Relaxed structures from a DFT study of interstitial Ta at the perfect screw dislocation in Si (Fd-3m)

They can include metastable forms and reference structures, such as a clean host or a free molecule. Learned potentials proposed many of the starting structures, and made any amorphous part.

The defect in the dipole's cell (Si576Ta, net moment 1 μB), relaxed in r2SCAN:
577
Lattice="20.3435 -18.8596 1.9249 19.8426 18.8596 -1.9245 0 0 15.3992" pbc="T T T"
Si 28.877 9.84 -0.932
Si 13.286 8.955 -0.696
Si 26.644 9.092 -0.72
Si 13.279 6.602 -0.628
Si 15.508 9.756 -0.565
Si 24.408 13.017 -0.575
Si 17.762 5.872 -0.46
Si 24.422 5.935 -0.513
Si 19.971 9.039 -0.493
Si 22.191 9.848 -0.53
Si 15.514 12.109 -0.545
Si 22.186 12.206 -0.485
Si 17.726 12.927 -0.455
Si 24.413 3.58 -0.356
Si 19.979 6.682 -0.444
Si 22.213 2.766 -0.273
Si 17.792 3.518 -0.314
Si 17.712 15.283 -0.329
Si 19.919 16.103 -0.302
Si 19.862 18.454 -0.058
Si 26.662 -0.381 0.045
Si 15.745 0.362 -0.022
Si 22.268 0.413 -0.031
Si 39.074 0.387 -0.005
Si 13.578 -0.452 0.052
Si 5.597 0.443 0.075
Si 28.781 0.535 0.292
Si 24.639 -3.511 0.404
Si 13.509 -2.811 0.362
Si 5.485 2.786 0.353
Si 34.521 3.475 0.38
Si 32.302 2.661 0.518
Si 11.322 -3.698 0.646
Si 26.861 -2.708 0.551
Si 7.717 3.507 0.605
Si 11.306 -6.016 0.722
Si 7.708 5.881 0.702
Si 29.147 -6.681 0.839
Si 30.006 6.684 0.867
Si 30.016 9.042 0.934
Si 9.923 6.647 1.049
Si 9.924 9.009 0.97
Si 9.05 -6.666 1.055
Si 31.373 -5.937 1.168
Si 27.755 6.013 1.181
Si 12.162 9.745 1.186
Si 25.534 9.87 1.246
Si 31.378 -3.576 1.252
Si 27.74 3.692 1.267
Si 14.408 5.841 1.346
Si 25.539 12.23 1.303
Si 6.762 -2.66 1.378
Si 12.204 2.676 1.351
Si 16.631 6.639 1.439
Si 23.314 6.714 1.423
Si 16.626 8.994 1.383
Si 23.312 9.072 1.381
Si 18.845 9.804 1.431
Si 14.393 12.874 1.365
Si 4.542 -3.481 1.497
Si 33.599 -2.812 1.506
Si 14.425 3.483 1.495
Si 21.098 5.905 1.492
Si 18.838 12.159 1.469
Si 21.055 12.969 1.463
Si 10.288 -0.547 1.603
Si 25.559 2.797 1.555
Si 21.116 3.548 1.639
Si 21.028 15.323 1.6
Si 18.91 2.733 1.651
Si 33.534 -0.463 1.806
Si 23.344 -0.381 1.939
Si 2.204 0.418 1.898
Si 12.409 0.354 1.885
Si 18.996 0.384 1.927
Si 25.509 0.438 1.882
Si 35.741 0.358 1.899
Si 16.789 -0.432 1.967
Si 6.674 -0.336 2.025
Si 19.15 -16.121 2.165
Si 21.363 -15.305 2.192
Si 21.282 -3.541 2.215
Si 16.836 -2.785 2.192
Si 35.662 2.702 2.249
Si 21.343 -12.951 2.328
Si 19.089 -6.701 2.34
Si 14.623 -3.588 2.294
Si 23.492 -2.725 2.266
Si 4.359 3.576 2.279
Si 16.879 -12.219 2.37
Si 23.562 -12.149 2.405
Si 16.874 -9.861 2.423
Si 23.562 -9.792 2.439
Si 19.095 -9.057 2.38
Si 14.633 -5.943 2.422
Si 21.308 -5.895 2.352
Si 14.655 -13.022 2.464
Si 25.789 -6.634 2.515
Si 10.155 -2.769 2.513
Si 12.411 -9.087 2.627
Si 25.782 -8.988 2.577
Si 12.417 -6.739 2.633
Si 28.04 -3.506 2.582
Si 31.16 3.488 2.554
Si 28.026 -5.872 2.7
Si 8.811 2.868 2.654
Si 31.152 5.854 2.709
Si 28.808 0.569 2.786
Si 8.71 0.562 2.93
Si 28.891 9.838 2.912
Si 7.931 -5.854 3.045
Si 11.056 5.846 3.043
Si 32.514 -6.769 3.098
Si 28.915 2.875 3.088
Si 26.655 9.095 3.144
Si 7.945 -3.487 3.158
Si 30.266 -2.816 3.165
Si 11.059 3.481 3.183
Si 13.282 6.629 3.231
Si 26.652 6.745 3.156
Si 13.276 8.99 3.165
Si 24.439 5.936 3.341
Si 15.505 9.768 3.293
Si 22.187 9.843 3.318
Si 15.501 12.121 3.316
Si 24.405 13.006 3.268
Si 34.74 -3.641 3.396
Si 17.754 5.866 3.39
Si 19.972 6.677 3.404
Si 19.967 9.033 3.356
Si 22.184 12.199 3.363
Si 17.716 12.935 3.402
Si 36.936 -2.797 3.533
Si 3.393 -2.715 3.48
Si 15.562 2.696 3.479
Si 17.776 3.51 3.535
Si 24.459 3.579 3.482
Si 17.693 15.291 3.531
Si 22.251 2.768 3.578
Si 19.903 16.106 3.559
Si 26.794 -0.327 3.749
Si 3.239 -0.376 3.818
Si 36.907 -0.442 3.768
Si 32.53 0.346 3.825
Si 15.609 0.354 3.837
Si 39.103 0.381 3.823
Si 19.829 18.455 3.83
Si 13.384 -0.459 3.935
Si 20.131 -0.4 3.879
Si 5.404 0.439 3.897
Si 22.33 0.419 3.867
Si 30.415 -0.597 3.995
Si 22.493 -16.092 4.09
Si 18.034 -15.344 4.128
Si 17.961 -3.567 4.132
Si 20.175 -2.752 4.115
Si 24.649 -3.485 4.248
Si 13.493 -2.803 4.211
Si 5.468 2.796 4.206
Si 34.524 3.483 4.236
Si 18.007 -12.987 4.273
Si 24.684 -12.931 4.333
Si 20.226 -12.179 4.264
Si 20.221 -9.821 4.307
Si 22.443 -9.016 4.35
Si 15.759 -6.724 4.334
Si 22.442 -6.657 4.3
Si 17.978 -5.922 4.26
Si 13.538 -12.238 4.436
Si 15.759 -9.081 4.365
Si 24.665 -5.848 4.396
Si 26.869 -2.662 4.365
Si 32.305 2.682 4.379
Si 26.907 -12.152 4.505
Si 13.54 -9.885 4.503
Si 26.907 -9.798 4.519
Si 11.26 -3.523 4.46
Si 7.654 3.685 4.493
Si 11.266 -5.896 4.557
Si 7.666 6.003 4.568
Si 29.145 -6.692 4.691
Si 30.027 6.658 4.706
Si 29.136 -9.049 4.764
Si 9.925 9.023 4.821
Si 30.023 9.021 4.773
Si 9.05 -6.659 4.908
Si 9.919 6.665 4.895
Si 31.399 -6.035 5.002
Si 27.798 5.925 5.024
Si 31.41 -3.72 5.061
Si 27.813 3.571 5.107
Si 12.154 9.774 5.064
Si 25.527 9.879 5.094
Si 6.771 -2.689 5.2
Si 12.212 2.647 5.229
Si 14.407 5.828 5.194
Si 16.626 8.993 5.235
Si 23.31 9.071 5.228
Si 25.529 12.232 5.156
Si 14.382 12.892 5.237
Si 4.549 -3.498 5.337
Si 33.621 -2.893 5.309
Si 14.431 3.466 5.35
Si 21.096 5.906 5.337
Si 16.629 6.636 5.291
Si 23.311 6.715 5.264
Si 18.846 9.803 5.28
Si 18.842 12.16 5.316
Si 21.061 12.972 5.311
Si 25.605 2.796 5.401
Si 21.039 15.328 5.445
Si 8.691 0.532 5.452
Si 18.91 2.735 5.491
Si 21.12 3.551 5.474
Si 33.725 -0.568 5.594
Si 6.571 -0.367 5.731
Si 35.845 0.345 5.739
Si 18.981 0.384 5.741
Si 25.79 0.46 5.741
Si 16.789 -0.435 5.763
Si 23.538 -0.358 5.798
Si 2.192 0.415 5.805
Si 12.303 0.323 5.88
Si 19.173 -16.128 6.01
Si 21.38 -15.314 6.038
Si 16.831 -2.785 6.03
Si 14.619 -3.593 6.137
Si 21.311 -3.522 6.07
Si 23.533 -2.704 6.126
Si 35.688 2.689 6.082
Si 4.353 3.574 6.138
Si 21.351 -12.958 6.178
Si 16.883 -12.212 6.223
Si 19.102 -9.047 6.233
Si 19.101 -6.69 6.194
Si 21.323 -5.879 6.204
Si 14.663 -13.017 6.321
Si 23.57 -12.154 6.256
Si 16.88 -9.853 6.275
Si 23.565 -9.797 6.289
Si 14.634 -5.947 6.262
Si 12.409 -9.083 6.447
Si 25.791 -9.015 6.421
Si 12.41 -6.727 6.433
Si 25.789 -6.652 6.358
Si 28.014 -3.497 6.403
Si 30.364 -0.574 6.433
Si 8.819 2.755 6.36
Si 31.162 3.487 6.417
Si 28.01 -5.864 6.542
Si 10.165 -2.881 6.506
Si 31.158 5.85 6.568
Si 28.885 9.827 6.746
Si 10.268 -0.576 6.782
Si 7.915 -5.854 6.896
Si 30.255 -2.855 6.882
Si 11.039 5.844 6.885
Si 32.497 -6.73 6.996
Si 7.916 -3.49 7.033
Si 28.944 2.822 7.012
Si 11.027 3.476 7.006
Si 26.649 6.732 6.964
Si 13.281 8.962 7.005
Si 26.653 9.081 6.973
Si 13.277 6.607 7.073
Si 15.503 9.764 7.143
Si 24.41 13.014 7.126
Si 17.763 5.873 7.241
Si 24.435 5.933 7.176
Si 19.972 9.038 7.207
Si 22.192 9.846 7.168
Si 15.504 12.12 7.167
Si 22.188 12.204 7.214
Si 17.72 12.929 7.248
Si 34.707 -3.62 7.27
Si 3.413 -2.717 7.322
Si 15.582 2.702 7.335
Si 24.455 3.579 7.31
Si 19.98 6.682 7.254
Si 36.91 -2.793 7.401
Si 32.408 0.236 7.368
Si 22.245 2.768 7.413
Si 17.792 3.519 7.384
Si 17.7 15.284 7.373
Si 19.91 16.103 7.401
Si 22.314 0.415 7.648
Si 19.847 18.455 7.646
Si 3.371 -0.374 7.677
Si 20.102 -0.402 7.693
Si 36.85 -0.443 7.676
Si 15.74 0.362 7.674
Si 39.045 0.38 7.707
Si 13.574 -0.453 7.75
Si 26.893 -0.287 7.798
Si 5.595 0.444 7.779
Si 29.083 0.667 7.912
Si 22.483 -16.092 7.958
Si 18.048 -15.346 7.966
Si 17.952 -3.563 7.975
Si 20.165 -2.752 7.954
Si 34.516 3.424 8.048
Si 18.01 -12.991 8.12
Si 20.228 -12.178 8.111
Si 17.971 -5.919 8.107
Si 24.687 -3.474 8.104
Si 13.507 -2.811 8.061
Si 32.367 2.451 8.074
Si 5.483 2.788 8.055
Si 24.686 -12.93 8.193
Si 20.226 -9.821 8.156
Si 15.756 -9.077 8.215
Si 22.448 -9.011 8.198
Si 15.751 -6.721 8.184
Si 22.452 -6.651 8.151
Si 24.679 -5.841 8.243
Si 13.532 -12.218 8.284
Si 13.529 -9.857 8.35
Si 11.321 -3.699 8.345
Si 26.918 -2.651 8.252
Si 7.716 3.509 8.306
Si 26.901 -12.13 8.404
Si 26.906 -9.779 8.396
Si 11.307 -6.018 8.419
Si 7.708 5.884 8.402
Si 29.139 -6.669 8.535
Si 29.992 6.688 8.532
Si 29.141 -9.034 8.616
Si 30.012 9.045 8.623
Si 9.053 -6.676 8.745
Si 9.923 6.652 8.748
Si 9.923 9.016 8.667
Si 31.348 -5.887 8.868
Si 27.757 3.67 8.93
Si 27.75 5.995 8.879
Si 12.158 9.764 8.882
Si 25.542 9.856 8.943
Si 31.324 -3.504 8.953
Si 12.204 2.676 9.05
Si 14.409 5.84 9.043
Si 25.543 12.22 9.001
Si 6.763 -2.661 9.077
Si 16.631 6.641 9.139
Si 23.32 6.71 9.112
Si 16.626 8.997 9.085
Si 23.316 9.067 9.076
Si 18.846 9.803 9.13
Si 14.377 12.911 9.073
Si 4.544 -3.483 9.197
Si 33.565 -2.826 9.182
Si 25.567 2.809 9.246
Si 14.425 3.483 9.193
Si 21.102 5.903 9.186
Si 18.839 12.159 9.167
Si 21.056 12.968 9.161
Si 10.288 -0.548 9.303
Si 18.917 2.732 9.342
Si 21.127 3.547 9.321
Si 21.029 15.322 9.296
Si 33.416 -0.491 9.428
Si 23.378 -0.378 9.624
Si 2.194 0.417 9.601
Si 12.408 0.353 9.584
Si 18.997 0.383 9.608
Si 35.645 0.356 9.597
Si 25.553 0.451 9.551
Si 16.789 -0.433 9.657
Si 6.677 -0.336 9.725
Si 19.147 -16.127 9.873
Si 21.359 -15.309 9.897
Si 21.288 -3.538 9.911
Si 16.836 -2.786 9.887
Si 35.628 2.7 9.947
Si 21.342 -12.953 10.03
Si 19.09 -6.704 10.038
Si 21.31 -5.894 10.049
Si 14.623 -3.589 9.991
Si 23.502 -2.722 9.958
Ta 30.867 1.287 9.951
Si 4.357 3.576 9.981
Si 16.865 -12.237 10.069
Si 23.561 -12.148 10.106
Si 16.868 -9.873 10.122
Si 23.564 -9.79 10.139
Si 19.092 -9.063 10.08
Si 14.633 -5.944 10.12
Si 14.64 -13.06 10.152
Si 25.793 -6.625 10.216
Si 10.156 -2.771 10.212
Si 12.41 -9.088 10.321
Si 25.784 -8.982 10.277
Si 12.416 -6.74 10.331
Si 28.038 -3.489 10.289
Si 28.031 -5.86 10.406
Si 8.813 2.868 10.353
Si 31.112 5.992 10.435
Si 30.944 3.684 10.492
Si 8.712 0.563 10.629
Si 28.885 9.838 10.608
Si 7.933 -5.861 10.737
Si 11.058 5.848 10.741
Si 32.503 -6.742 10.789
Si 26.655 9.08 10.848
Si 7.946 -3.493 10.853
Si 30.241 -2.767 10.939
Si 28.69 0.534 10.888
Si 28.77 2.939 10.91
Si 11.061 3.481 10.882
Si 13.283 6.63 10.925
Si 26.65 6.723 10.862
Si 13.278 8.992 10.854
Si 24.43 5.937 11.039
Si 15.503 9.778 10.99
Si 22.19 9.839 11.014
Si 15.497 12.136 11.012
Si 24.408 13.003 10.964
Si 34.709 -3.591 11.108
Si 17.757 5.862 11.086
Si 19.975 6.675 11.1
Si 19.97 9.031 11.053
Si 22.187 12.196 11.06
Si 17.716 12.938 11.097
Si 36.921 -2.789 11.233
Si 3.395 -2.716 11.178
Si 15.565 2.694 11.175
Si 17.782 3.507 11.228
Si 24.447 3.583 11.171
Si 17.695 15.294 11.222
Si 22.241 2.768 11.27
Si 19.906 16.107 11.253
Si 3.242 -0.376 11.514
Si 26.649 -0.385 11.516
Si 36.86 -0.436 11.455
Si 15.612 0.353 11.531
Si 22.306 0.417 11.533
Si 39.07 0.383 11.519
Si 19.83 18.457 11.513
Si 13.385 -0.46 11.632
Si 20.113 -0.404 11.559
Si 32.527 0.315 11.581
Si 5.407 0.438 11.595
Si 22.49 -16.093 11.795
Si 18.011 -15.355 11.832
Si 17.956 -3.571 11.827
Si 20.168 -2.756 11.806
Si 13.493 -2.804 11.909
Si 5.471 2.796 11.905
Si 34.468 3.479 11.924
Si 17.994 -12.998 11.972
Si 24.684 -12.931 12.032
Si 20.216 -12.187 11.963
Si 20.214 -9.829 12.007
Si 22.437 -9.024 12.049
Si 15.755 -6.728 12.032
Si 22.433 -6.666 12
Si 17.974 -5.926 11.956
Si 24.624 -3.501 11.952
Si 30.365 -0.614 12.008
Si 13.542 -12.242 12.129
Si 15.754 -9.085 12.062
Si 24.655 -5.861 12.098
Si 26.847 -2.707 12.087
Si 26.907 -12.15 12.204
Si 13.533 -9.885 12.201
Si 26.909 -9.795 12.218
Si 11.26 -3.524 12.159
Si 32.23 2.683 12.163
Si 7.656 3.684 12.192
Si 11.265 -5.899 12.256
Si 7.668 6.003 12.267
Si 29.149 -6.687 12.392
Si 29.983 6.7 12.441
Si 29.139 -9.046 12.464
Si 9.93 9.021 12.519
Si 30.001 9.053 12.492
Si 9.047 -6.66 12.605
Si 9.921 6.663 12.593
Si 31.404 -6.029 12.71
Si 31.419 -3.71 12.784
Si 27.768 5.906 12.758
Si 12.163 9.762 12.758
Si 25.525 9.879 12.793
Si 6.773 -2.693 12.897
Si 12.215 2.647 12.927
Si 27.713 3.532 12.928
Si 14.409 5.827 12.89
Si 16.628 8.99 12.926
Si 23.308 9.071 12.929
Si 25.528 12.233 12.855
Si 14.386 12.908 12.935
Si 4.552 -3.5 13.033
Si 33.604 -2.827 13.048
Si 14.435 3.465 13.046
Si 21.093 5.906 13.037
Si 16.632 6.633 12.986
Si 23.307 6.715 12.967
Si 18.848 9.802 12.976
Si 18.844 12.16 13.011
Si 21.064 12.971 13.007
Si 8.694 0.532 13.15
Si 25.511 2.783 13.131
Si 21.042 15.328 13.139
Si 18.906 2.733 13.189
Si 21.114 3.551 13.173
Si 33.699 -0.471 13.417
Si 6.574 -0.369 13.428
Si 18.977 0.382 13.435
Si 25.621 0.44 13.445
Si 35.852 0.371 13.45
Si 16.786 -0.436 13.46
Si 23.418 -0.383 13.493
Si 2.194 0.416 13.495
Si 12.307 0.323 13.579
Si 19.156 -16.128 13.714
Si 21.369 -15.316 13.741
Si 16.829 -2.787 13.728
Si 14.617 -3.595 13.836
Si 21.282 -3.538 13.769
Si 23.495 -2.726 13.825
Si 35.649 2.708 13.783
Si 4.354 3.573 13.835
Si 21.347 -12.96 13.876
Si 16.869 -12.221 13.921
Si 19.092 -9.057 13.932
Si 19.088 -6.701 13.893
Si 21.308 -5.894 13.903
Si 14.643 -13.023 14.024
Si 23.567 -12.157 13.955
Si 16.869 -9.862 13.974
Si 23.562 -9.801 13.988
Si 14.631 -5.949 13.961
Si 12.4 -9.087 14.15
Si 25.79 -9.02 14.121
Si 12.407 -6.729 14.134
Si 25.785 -6.658 14.06
Si 28.013 -3.51 14.123
Si 8.822 2.754 14.059
Si 28.013 -5.878 14.248
Si 10.166 -2.881 14.206
Si 31.083 3.495 14.165
Si 31.121 5.864 14.278
Si 10.271 -0.576 14.481
Si 30.428 -0.591 14.459
Si 7.915 -5.855 14.597
Si 30.269 -2.908 14.636
Si 11.041 5.842 14.584
Si 32.513 -6.748 14.688
Si 7.916 -3.491 14.733
Si 11.03 3.475 14.704
Si 26.632 6.745 14.681
Si 28.89 2.758 14.804
Si 34.721 -3.594 14.978
Si 3.415 -2.717 15.017
Si 15.582 2.703 15.036
Si 36.929 -2.787 15.095
Si 32.446 0.339 15.288
Si 3.372 -0.374 15.369
Si 20.07 -0.407 15.402
Si 36.891 -0.437 15.366
Si 22.485 -16.091 15.653
Si 18.025 -15.34 15.668
Si 17.942 -3.568 15.677
Si 20.153 -2.757 15.658
Si 18.006 -12.986 15.818
Si 20.225 -12.182 15.808
Si 22.435 -6.667 15.85
Si 17.964 -5.924 15.808
Si 24.686 -12.931 15.891
Si 20.218 -9.826 15.854
Si 15.747 -9.084 15.915
Si 22.44 -9.023 15.897
Si 15.744 -6.726 15.884
Si 24.658 -5.869 15.944
Si 13.514 -12.23 15.991
Si 26.902 -12.133 16.102
Si 13.518 -9.865 16.051
Si 26.906 -9.783 16.095
Si 29.143 -9.043 16.316
